DFT results

PBEsol gives the Fe2NiP(1 0 0) surface (I-4, No. 82) (8.9 Å thick film) an electronic density of states near the Fermi level (within about 0.2 eV) of 0.887 states/eV per atom, a spin polarization P close to the Fermi level of -34.69 % and a largest local spin magnetic moment μ_spin of 2.671 μB.

PET-MAD-S 1.6 (machine-learned potential) predicts that the PtPd4Bi(1 0 0) surface (C2/m, No. 12) (9.3 Å thick film) has a surface energy per unit area of 1.15 J/m2.

MACE-MPA-0 (machine-learned potential) gives Sn substituting for Ge (site 1 of 2) in Ge3Si3N8 (P3) (1 in 6) a ΔE_sub of 1.11 eV.

r2SCAN gives NaLi2LaP2 (P-3m1, No. 164) a hole effective mass mh* harmonically averaged over directions of 0.496 m0.

r²SCAN+D3(BJ)-ATM predicts that the Zr5C4N(0 0 1) surface (Immm, No. 71) (16.4 Å thick film) has a work function Φ of 3.11 eV.

HSE06 predicts that the Sr3Ca4(0 0 1) surface (I4/mmm, No. 139) (15.1 Å thick film) has a computed band-gap energy of 0.00 eV.

HSE06 predicts that chalcopyrite-type ZnSiP2 has a formation energy from the elements of -0.39 eV atom⁻¹. As measured, it has a formation enthalpy of -123.9 kJ/mol.

rVV10 gives a two-dimensional (2D) nanosheet of In2SSeTe (Cm, No. 8) (number of layers: 2) a mean nearest-neighbour (NN) spacing of 2.719 Å, a thickness between the outermost atoms of 16.37 Å and an average interlayer spacing of 9.715 Å.

PBEsol gives the ZnVO3(0 0 1) surface (P-1, No. 2) (19.9 Å thick film) an electron affinity χ of 4.52 eV.

SCAN0 gives a V_Ge^{0} center (next to 4 Si) in SnSi2Ge3 (P63mc, No. 186) (36 atoms per supercell) (remark: doubtful: the moment doesn't fit the electron count, so bands are partly filled on this k-mesh) a computed HOMO-LUMO energy gap ΔEHL of 0.000 eV, a net spin magnetisation per cell of 1 μB and a largest local spin magnetic moment μ_spin of 0.163 μB.

MS1 predicts that a thin film exposing the (010) face of TiCoNi2Al2 (roughly 12 angstroms thick, using the ordered phase's crystallographic axes) has an electronic density of states near the Fermi level (within about 0.2 eV) of 0.480 states/eV per atom.

MS-PBEl predicts that the Y7Pd2Se2(0 1 0) surface (Imm2, No. 44) (22.7 Å thick film) has a work function Φ of 3.45 eV.

PBEsol gives Ag4TeSe2S3 (C2/m, No. 12) (remark: doubtful: the cell and its end members may not have kept one structure) a ΔH_mix relative to Ag4TeSe5 (I4/m) and Ag4TeS5 (I4/m) of 4.124 meV per atom.

LDA predicts that RhZn7 (Fm-3m, No. 225) has an electronic density of states near the Fermi level (within about 0.4 eV) of 0.344 states/eV per atom.

LDA gives a Ga_Cd center (site 3 of 6) in Cd6ZnSTe6 (P1, No. 1) (sublattice concentration 1/12) (remark: doubtful: it includes the strain energy of another functional's geometry) a ΔE_sub of 0.83 eV.

PET-OMat-S (machine-learned potential) predicts that Yb2Ni4SnPb (P4/mmm, No. 123) has a cell volume per atom of 17.4 A^3/atom.

HISS gives Mo2V2S5Se3 (Pm, No. 6) an electronic density of states near the Fermi level (within about 0.4 eV) of 0.298 states/eV per atom.

r2SCAN gives the ordered Cd0.5Hg0.5S(0 1 0) surface (Pmc21, No. 26) (21.5 Å thick film) an electron affinity χ of 5.12 eV.

HSE06 predicts that a two-dimensional (2D) nanosheet of Pt2SSe2Te (P21, No. 4) (1-layer-thick film) (remark: doubtful) has an ionization potential of 6.17 eV.

DSH+SOC gives S substituting for O (3-fold site) in ZnMoO4 (P2/c) (1 in 32) a computed max. energy gap near EF of 2.966 eV and a computed HOMO-LUMO energy gap ΔEHL of 2.966 eV. In experiments on undoped ZnMoO4 (wolframite, P2/c), the band gap is 3.22 eV.

r²SCAN+D3(BJ) gives a V_As^{0} center in NaScAs2O7 (C2, No. 5) (33-atom supercell, elemental reference states) a defect formation enthalpy ΔHf of 9.35 eV.

PBEsol predicts that a (10-10) film of Ti3In (about 10 Å thick, with Al for the outermost In) has a work function Φ of 4.26 eV.

PBEsol gives a V_Si^{0} center (next to 3 Co, 4 Hf, 1 Si and 1 Zr) in Hf2ZrCo2Si3 (Cmcm, No. 63) (48 atoms per supercell) an electronic density of states near the Fermi level (within about 0.4 eV) of 0.753 states/eV per atom.

HSEsol gives Si substituting for Cu in Cu2SnTe3 (Cm) (1 in 10) an electronic density of states near the Fermi level (within about 0.4 eV) of 0.173 states/eV per atom.

LDA gives NiPtS2 (I4122, No. 98) an electronic density of states near the Fermi level (within about 0.4 eV) of 0.483 states/eV per atom.

r2SCAN predicts that a Ga_Al^{0} center (site 1 of 3) in InGaAl3P5 (Cm, No. 8) (30 atoms per supercell) has an average outward movement of the atoms coordinating the defect site of 0.002 Å and a largest displacement of a host atom of 0.004 Å.

r2SCAN gives a Cd_Zn center in ScPt6Zn (P4/mmm, No. 123) (sublattice concentration 1/4) a ΔE_sub of 0.59 eV.

r2SCAN gives the ScMn2Al5(1 0 0) surface (I4/mmm, No. 139) (3.9 Å thick film) a work function Φ of 4.13 eV.

r²SCAN+D3(BJ) predicts that a v_V^{0} center (3-fold site) in V4C2Si (Cmcm, No. 63) (42 atoms per supercell) has an electronic density of states near the Fermi level (within about 0.4 eV) of 0.554 states/eV per atom.

WC gives the AgTeSe4(1 1 0) surface (P2/c, No. 13) (4.0 Å thick film) an electronic density of states near the Fermi level (within about 0.2 eV) of 0.276 states/eV per atom.

SevenNet-0 (machine-learned potential) gives V2Ru (Cmcm, No. 63) a formation energy from the elements of -0.26 eV atom⁻¹.

r2SCAN gives a V_Sn^{0} center (site 1 of 2) in Pb3Sn2HgTe6 (Pm, No. 6) (24 atoms per supercell) an electronic density of states near the Fermi level (within about 0.4 eV) of 0.361 states/eV per atom.